DFT results

Formula	Symmetry	Method	Result
La2SbP	R-3m, no. 166	r2SCAN+rVV10	stiffness matrix element C11 113 GPa; stiffness matrix element C12 35.9 GPa; stiffness matrix element C13 48.6 GPa; stiffness matrix element C33 105 GPa; stiffness matrix element C44 54.6 GPa; stiffness matrix element C14 17.8 GPa
Rb2Li2GeO4	P-1, no. 2	r²SCAN	stiffness matrix element C24 -3.0 GPa; stiffness matrix element C25 -0.8 GPa; stiffness matrix element C26 -0.9 GPa; stiffness matrix element C34 1.7 GPa; stiffness matrix element C35 5.4 GPa; stiffness matrix element C36 0.5 GPa
MgTiCu4	P4/mmm, no. 123	r²SCAN	stiffness matrix element C11 135 GPa; stiffness matrix element C12 130 GPa; stiffness matrix element C13 86.3 GPa; stiffness matrix element C33 159 GPa; stiffness matrix element C44 70.2 GPa; stiffness matrix element C66 107 GPa
albite (NaAlSi3O8)	-	r²SCAN	stiffness matrix element C11 180 GPa; stiffness matrix element C12 27.9 GPa; stiffness matrix element C13 20.7 GPa; stiffness matrix element C22 148 GPa; stiffness matrix element C23 40.0 GPa; stiffness matrix element C33 87.5 GPa
RbTlSiS3	C2/m, no. 12	r2SCAN+rVV10	stiffness matrix element C44 7.9 GPa; stiffness matrix element C55 13.2 GPa; stiffness matrix element C66 1.7 GPa; stiffness matrix element C15 7.3 GPa; stiffness matrix element C25 0.8 GPa; stiffness matrix element C35 -3.7 GPa
Ba2Zn2Ge	C2/m, no. 12	r²SCAN	stiffness matrix element C11 56.6 GPa; stiffness matrix element C12 16.4 GPa; stiffness matrix element C13 19.1 GPa; stiffness matrix element C22 64.4 GPa; stiffness matrix element C23 16.3 GPa; stiffness matrix element C33 46.5 GPa
Sr2PtAg3	Cm, no. 8	r²SCAN	stiffness matrix element C44 24.3 GPa; stiffness matrix element C55 23.6 GPa; stiffness matrix element C66 22.1 GPa; stiffness matrix element C15 5.5 GPa; stiffness matrix element C25 15.4 GPa; stiffness matrix element C35 -1.9 GPa
Pd3AuO6	Cmmm, no. 65	r²SCAN	stiffness matrix element C44 27.2 GPa; stiffness matrix element C55 43.9 GPa; stiffness matrix element C66 69.5 GPa
La3Ni3Si7	Amm2, no. 38	r²SCAN	stiffness matrix element C11 189 GPa; stiffness matrix element C12 63.4 GPa; stiffness matrix element C13 75.6 GPa; stiffness matrix element C22 213 GPa; stiffness matrix element C23 74.9 GPa; stiffness matrix element C33 207 GPa
Sc3RhInGa2Ge2	Amm2, no. 38	r²SCAN	stiffness matrix element C44 57.3 GPa; stiffness matrix element C55 80.2 GPa; stiffness matrix element C66 83.8 GPa
Sr13Ir2	P-1, no. 2	r²SCAN	stiffness matrix element C24 -0.6 GPa; stiffness matrix element C25 -1.4 GPa; stiffness matrix element C26 -2.3 GPa; stiffness matrix element C34 0.0 GPa; stiffness matrix element C35 2.3 GPa; stiffness matrix element C36 0.9 GPa
Rb2AgRhF6	Fm-3m, no. 225	r²SCAN	stiffness matrix element C11 98.2 GPa; stiffness matrix element C12 36.5 GPa; stiffness matrix element C44 12.8 GPa
NiPd2Cu2	C2/m, no. 12	r²SCAN	stiffness matrix element C44 78.9 GPa; stiffness matrix element C55 50.5 GPa; stiffness matrix element C66 91.2 GPa; stiffness matrix element C15 29.1 GPa; stiffness matrix element C25 -5.3 GPa; stiffness matrix element C35 -20.0 GPa
Sr2InReO6	P21/c	r²SCAN	stiffness matrix element C44 78.4 GPa; stiffness matrix element C55 66.0 GPa; stiffness matrix element C66 73.8 GPa; stiffness matrix element C15 -2.0 GPa; stiffness matrix element C25 -2.3 GPa; stiffness matrix element C35 0.6 GPa
BaAg2SiTeSe3	P1, no. 1	r2SCAN+rVV10	stiffness matrix element C24 -5.7 GPa; stiffness matrix element C25 5.2 GPa; stiffness matrix element C26 -7.1 GPa; stiffness matrix element C34 -3.8 GPa; stiffness matrix element C35 9.0 GPa; stiffness matrix element C36 -1.5 GPa
Ca3MgIr3	Cmcm, no. 63	r²SCAN	stiffness matrix element C11 129 GPa; stiffness matrix element C12 41.0 GPa; stiffness matrix element C13 49.4 GPa; stiffness matrix element C22 108 GPa; stiffness matrix element C23 63.5 GPa; stiffness matrix element C33 137 GPa
K3SbO4	P2/c, no. 13	r²SCAN	stiffness matrix element C11 116 GPa; stiffness matrix element C12 15.2 GPa; stiffness matrix element C13 38.3 GPa; stiffness matrix element C22 99.5 GPa; stiffness matrix element C23 35.9 GPa; stiffness matrix element C33 113 GPa
ZrPd2Pt8	C2/m	r²SCAN	stiffness matrix element C46 0.8 GPa
Na2O2·8H2O	C2/c, no. 15	r2SCAN+rVV10	stiffness matrix element C11 56.0 GPa; stiffness matrix element C12 26.7 GPa; stiffness matrix element C13 22.3 GPa; stiffness matrix element C22 59.5 GPa; stiffness matrix element C23 20.6 GPa; stiffness matrix element C33 37.8 GPa
CuCoAs2O7	P1, no. 1	r2SCAN+U	stiffness matrix element C24 0.9 GPa; stiffness matrix element C25 2.6 GPa; stiffness matrix element C26 29.5 GPa; stiffness matrix element C34 -4.5 GPa; stiffness matrix element C35 -2.2 GPa; stiffness matrix element C36 13.5 GPa
HoWO4Br	P-1, no. 2	r²SCAN	stiffness matrix element C44 15.4 GPa; stiffness matrix element C55 27.0 GPa; stiffness matrix element C66 17.9 GPa; stiffness matrix element C14 -1.7 GPa; stiffness matrix element C15 4.9 GPa; stiffness matrix element C16 4.9 GPa
BaYMnS4	P-1, no. 2	r²SCAN	stiffness matrix element C11 55.4 GPa; stiffness matrix element C12 26.0 GPa; stiffness matrix element C13 25.9 GPa; stiffness matrix element C22 83.3 GPa; stiffness matrix element C23 24.9 GPa; stiffness matrix element C33 97.9 GPa
CaMgAu2	R-3m, no. 166	r²SCAN	stiffness matrix element C11 108 GPa; stiffness matrix element C12 51.8 GPa; stiffness matrix element C13 32.5 GPa; stiffness matrix element C33 42.5 GPa; stiffness matrix element C44 24.4 GPa; stiffness matrix element C14 4.7 GPa
Ta2NbRu3	Pmma, no. 51	r²SCAN	stiffness matrix element C44 53.6 GPa; stiffness matrix element C55 95.5 GPa; stiffness matrix element C66 61.2 GPa
Sc3ZrAg2	P4/mmm, no. 123	r²SCAN	stiffness matrix element C11 130 GPa; stiffness matrix element C12 51.0 GPa; stiffness matrix element C13 65.1 GPa; stiffness matrix element C33 110 GPa; stiffness matrix element C44 49.9 GPa; stiffness matrix element C66 34.4 GPa
Nb2V5Mo5	C2/m, no. 12	r²SCAN	stiffness matrix element C11 308 GPa; stiffness matrix element C12 146 GPa; stiffness matrix element C13 165 GPa; stiffness matrix element C22 293 GPa; stiffness matrix element C23 201 GPa; stiffness matrix element C33 283 GPa
Sc3ZrRu	C2/m, no. 12	r²SCAN	stiffness matrix element C44 42.6 GPa; stiffness matrix element C55 38.9 GPa; stiffness matrix element C66 37.3 GPa; stiffness matrix element C15 14.0 GPa; stiffness matrix element C25 -3.2 GPa; stiffness matrix element C35 -4.2 GPa
Ba3RuN3	P63/m, no. 176	r²SCAN	stiffness matrix element C11 75.6 GPa; stiffness matrix element C12 20.1 GPa; stiffness matrix element C13 38.1 GPa; stiffness matrix element C33 105 GPa; stiffness matrix element C44 24.3 GPa
VMnB3	Cmcm	r²SCAN	stiffness matrix element C44 250 GPa; stiffness matrix element C55 237 GPa; stiffness matrix element C66 223 GPa
Sc4Sb2N	I4/mmm	r²SCAN	stiffness matrix element C11 174 GPa; stiffness matrix element C12 41.0 GPa; stiffness matrix element C13 54.2 GPa; stiffness matrix element C33 184 GPa; stiffness matrix element C44 29.3 GPa; stiffness matrix element C66 69.1 GPa
AuSn4Te5	I4/mmm, no. 139	r2SCAN+rVV10	stiffness matrix element C11 81.9 GPa; stiffness matrix element C12 49.6 GPa; stiffness matrix element C13 20.4 GPa; stiffness matrix element C33 119 GPa; stiffness matrix element C44 11.8 GPa; stiffness matrix element C66 58.4 GPa
C24H22K2O12P4	P-1	r2SCAN+rVV10	stiffness matrix element C24 -0.3 GPa; stiffness matrix element C25 -7.6 GPa; stiffness matrix element C26 -3.8 GPa; stiffness matrix element C34 -4.7 GPa; stiffness matrix element C35 -16.1 GPa; stiffness matrix element C36 3.4 GPa